Calculated properties

| Compound | Space group | Method | Remark | Result |
|---|---|---|---|---|
| hexagonal LaPd5 intermetallic | P6/mmm, #191 | DFT-r2SCAN | - | ε_2^inter(3 eV) 13; ε_2^inter(5 eV) 7.3 |
| orthorhombic SrNiRhAl5 intermetallic | Imm2, #44 | DFT-r2SCAN | - | Drude plasma energy ħΩ_p 4.64 eV; √⟨v_F²⟩ 6.09 ×10⁵ m/s; figure of merit ρ_0λ 14.6 ×10⁻¹⁶ Ω m²; lowest free-carrier plasma energy 3.71 eV; largest intraband plasma frequency 5.45 eV; best-axis ρλ 11.0 ×10⁻¹⁶ Ω m² |
| tetragonal Nb2Cu intermetallic | P4/nmm, #129 | DFT-r2SCAN | metallic, and in good metals electrons carry most of the heat | electronic thermal conductivity κ_e at room temperature estimated using the Wiedemann-Franz law 28 W/(m K); bulk-to-shear modulus ratio 4.43; longitudinal acoustic velocity 5.14 km/s; transverse wave speed c_T 2.14 km/s; Debye-averaged speed of sound 2.42 km/s; T_Debye 286 K; κ_ph,min 0.82 W/(m K) |
| monoclinic ordered Ta0.7Nb0.3 | P2_1/m, #11 | DFT-r2SCAN | - | density of states at the Fermi level 1.24 per eV per atom |